Within MACE-MPA-0 (machine-learned potential), PtMoSi in F$\bar{4}$3m is found to have a Hill shear modulus of 18.51 GPa, a Young's modulus (Voigt–Reuss–Hill average) of 53.97 GPa, a c$_{11}$ of 218.7 GPa, a c$_{12}$ of 209.9 GPa, a c$_{44}$ of 42.86 GPa and an isotropic Poisson ratio (VRH) of 0.458.

Within PBEsol, NaCs$_2$Br$_3$ in P$\bar{3}$m1 is found to have a Hill shear modulus of 6.01 GPa, a Young's modulus (Voigt–Reuss–Hill average) of 15.80 GPa, a c$_{11}$ of 18.79 GPa, a c$_{12}$ of 10.01 GPa and a c$_{13}$ of 12.16 GPa.

CdCl$_2$ in R$\bar{3}$m was studied in vdW-DF-C09, where its Hill shear modulus equals 12.03 GPa, its Young's modulus (Voigt–Reuss–Hill average) equals 31.32 GPa, its c$_{11}$ equals 57.40 GPa, its c$_{12}$ equals 22.57 GPa and its c$_{13}$ equals 16.09 GPa.

ordered Si$_{0.5}$Sn$_{0.5}$ in Imm2 was studied in r²SCAN, where its Hill shear modulus equals 40.18 GPa, its Young's modulus (Voigt–Reuss–Hill average) equals 99.47 GPa, its isotropic Poisson ratio (VRH) equals 0.238, its empirical-model Hv equals 6.068 GPa, its longitudinal sound speed in the polycrystalline material equals 5.102 km s⁻¹ and its transverse sound velocity v$_t$ of the polycrystalline aggregate equals 2.993 km s⁻¹.

ordered AlSb$_{0.6}$As$_{0.4}$ in I$\bar{4}$m2 was studied in PET-OMat-S (machine-learned potential), where its Hill shear modulus equals 31.71 GPa, its Young's modulus (Voigt–Reuss–Hill average) equals 79.79 GPa, its c$_{11}$ equals 103.0 GPa, its c$_{12}$ equals 22.02 GPa, its c$_{13}$ equals 40.29 GPa and its c$_{33}$ equals 83.93 GPa.

Within LDA, MgPbSe2 in R-3m is found to have a Hill shear modulus of 33.87 GPa, a Young's modulus (Voigt–Reuss–Hill average) of 86.19 GPa, a c$_{11}$ of 101.5 GPa, a c$_{12}$ of 37.86 GPa and a c$_{13}$ of 46.94 GPa.

Within PET-MAD-S 1.6 (machine-learned potential), Be2Cd4SeTe5 in Pmm2 is found to have a Hill shear modulus of 19.48 GPa, a Young's modulus (Voigt–Reuss–Hill average) of 51.15 GPa, an isotropic Poisson ratio (VRH) of 0.313, a longitudinal sound speed in the polycrystalline material of 3.591 km s⁻¹, a transverse sound velocity v$_t$ of the polycrystalline aggregate of 1.874 km s⁻¹ and a θ$_D$ from the mean sound velocity of 201.9 K.

Mo$_6$C$_5$ in C2/m was studied in PET-OMat-S (machine-learned potential), where its Hill shear modulus equals 134.4 GPa, its Young's modulus (Voigt–Reuss–Hill average) equals 352.9 GPa, its isotropic Poisson ratio (VRH) equals 0.313, its longitudinal sound speed in the polycrystalline material equals 7.492 km s⁻¹, its transverse sound velocity v$_t$ of the polycrystalline aggregate equals 3.910 km s⁻¹ and its θ$_D$ from the mean sound velocity equals 587.1 K.